{"formula": "InGaZnO4 in a low-density amorphous state at 4.75 g/cm³", "case": "O atom (neighbours Ga at 1.84 Å (which has 4 O), Ga at 1.90 Å (4 O), In at 2.11 Å (4 O); 2.3 Å from the defect) at an O vacancy (charge +2; the missing O was bonded to 1 In and 2 Ga; nearest metals In at 2.5 Å, Ga at 2.6 Å, Ga at 2.8 Å, Zn at 3.3 Å and Zn at 3.3 Å), broadened by 1 eV, energy scale aligned to the experimental peak of ZnO", "xc": "r²SCAN with half a core hole", "remark": "not checked against measurements; a learned potential made the glass", "σ_peak (O K-edge absorption, 1st of 2 peaks) [Mb]": 1.11, "σ_abs at O K-edge peak 2 of 2 [Mb]": 1.14}